Simulation summary

DFT-PBEsol gives Mn_i diffusion in hexagonal gallium(III) nitride (path: the lowest for long-range travel within one plane, charge +2) (remark: not checked against measurements) an Em of 1.38 eV.
DFT-PBEsol gives V_Al at the Al/Cu-terminated C2/m CuAl(20-1) surface (outermost atoms shifted to the lowest minimum found at (1×1) periodicity, cell choice β = 125°) (remark: the same calculation in r2SCAN missed its lab check on pure metals' adatoms; its lowest form is Cu vacancy plus Cu on Al's site; this form of the face wouldn't be stable in equilibrium) a hopping barrier along [0-10] of 0.77 eV, a Q∥ (E_f + Em) for diffusion parallel to [0-10], stoichiometric crystal at 300 °C of 0.99 eV, an Em along [0-10] (from the lowest metastable state on the path) of 0.45 eV, an Em (⊥ [0-10]) of 1.15 eV, a total activation energy of diffusion (E_form + E_mig), direction perpendicular to [0-10], stoichiometric crystal at 300 °C of 1.37 eV and a transition state energy ETS across [0-10] with the unreconstructed defect as the energy zero of 0.84 eV.
DFT-PBEsol gives the Os vacancy on Os/Si-terminated CsCl-type OsSi(110) (ideal cut) (remark: the same calculation in r2SCAN missed its lab check on pure metals' adatoms; this ideal face wouldn't be stable in equilibrium) a hopping barrier along [001] of 2.20 eV, a Q∥ (E_f + Em) for diffusion parallel to [001], stoichiometric crystal at 300 °C of 2.49 eV, an Em (⊥ [001]) of 3.36 eV and a total activation energy of diffusion (E_form + E_mig), direction perpendicular to [001], stoichiometric crystal at 300 °C of 3.65 eV.
DFT-PBEsol gives diffusion of the Sc vacancy along the coincidence interface of Al3Sc(111) with N-terminated WC-type TaN(0001) (lattices matched 1:4 by surface cells, in-plane rotation 0°, TaN lattice strained to fit by -1.6% and -1.6%) (remark: the same calculation in r2SCAN missed its lab check; an idealized interface) a migration barrier Em, [10-1] direction of 2.52 eV, a migration barrier Em, [-12-1] direction of 2.52 eV, a minimum migration barrier over directions, relative to the bulk value of -1.00 eV and a migration barrier in the easiest direction minus the bulk's, plus the segregation energy of -1.50 eV.
DFT (r2SCAN) predicts that Cu migration by the interstitial mechanism in Ti (P63/mmc) (remark: not checked against measurements; activation energies built on it missed their lab check) has a migration energy for three-dimensional diffusion of 0.26 eV.
optB86b-vdW on r²SCAN geometries gives Ru_i diffusion in tungsten semicarbide (#162) (remark: not checked against measurements) a barrier to migration parallel to the (001) plane of 0.79 eV, a migration energy for three-dimensional diffusion of 1.92 eV and a solution energy at the highest saddle point, relative to bulk Ru of 5.62 eV.
DFT (r2SCAN) predicts that diffusion of the Al self-interstitial along the Σ5 (310)[001] symmetric tilt grain boundary in L12 Al3Sc (remark: not checked against measurements) has a migration barrier Em, [001] direction of 0.02 eV.
DFT (r2SCAN) gives Ca migration by the interstitial mechanism in α-Al2O3 (R-3c) (path: the lowest for long-range travel, charge +2) (remark: not checked against measurements) an Em of 3.38 eV, a migration volume ΔVm = ∂Em/∂P of 7.1 Å3, a dE_m/dε for in-plane biaxial strain, (001) plane (ε > 0 in tension) of 295 meV/%, a (∂Em/∂ε)_min over orientations, uniaxial stress along [100], tension positive of 79 meV/% and a highest change in migration barrier per unit tensile strain over all orientations, uniaxial stress along [100] of 118 meV/%.